Calculated properties

formula  case  theory  remark  result
bare Ru(0001) versus amorphous Si3N4 with 4.3 F and 4.3 NH per nm²  initial uptake of tricarbonyl(trimethylenemethane)ruthenium with no inhibitor, at 10 Pa precursor  transition-state theory on r2SCAN+rVV10 (no better than guessing on published processes)  this method missed its lab check on sticking probabilities; first steps on ideal surfaces, not a film's selectivity; one patch of a glass that a learned potential made; the limits are for a further step that takes 1 s or no time; the slab has a lower form; this approach missed its lab check on selectivity; uptake on Ru(0001) may be too high; uptake on fluorinated Si3N4 may be too low  lower limit of log10 of the uptake rate on Ru(0001) over that on fluorinated Si3N4 (250 °C) 12.9; lower limit of log10 of the uptake rate on Ru(0001) over that on fluorinated Si3N4 (350 °C) 11.6; upper limit of log10 of the uptake rate on Ru(0001) over that on fluorinated Si3N4 (250 °C) 15.1; upper limit of log10 of the uptake rate on Ru(0001) over that on fluorinated Si3N4 (350 °C) 14.3
regular Ga-O bond near the a-HfO2/a-InGa3Zn2O8 interface  2.2 Å into the amorphous InGa3Zn2O8 from interface 1, total charge 0, reaction: Ga-O + NH3 → Ga-NH2 + H-O  HISS  one path at one site in one model; an end point may not be fully relaxed; more than one step, with one saddle converged; not checked against measurements  forward barrier 1.21 eV
first transition state in the aqueous cleavage of the Si-O bond of Si(CH3)(OH)2-OSiH3 (a cluster model of a low-k organosilicate) by NH3  3 further explicit waters, etchant at 1 mol/L, associative path; at this point: Si-N forms  ωB97M-V/SMD//B3LYP-D4  -  Si-O Wiberg bond order (bond to the leaving group) 0.65; intrinsic atomic orbital charge on the central Si 1.80 e; intrinsic atomic orbital charge on the leaving O -1.03 e; Si-N Wiberg bond order (forming bond) 0.15
Si  B–vacancy pair (VSi–BSi), most stable geometry for each charge state  DD-r2SCAN  the spin is unsure  lowest principal value of the elastic dipole (positive if it expands the crystal) (charge -1, Fermi level at the valence band top) -14.9 eV; middle principal value of the elastic dipole (positive if it expands the crystal) (charge -1, Fermi level at the valence band top) -14.9 eV; highest principal value of the elastic dipole (positive if it expands the crystal) (charge -1, Fermi level at the valence band top) -8.3 eV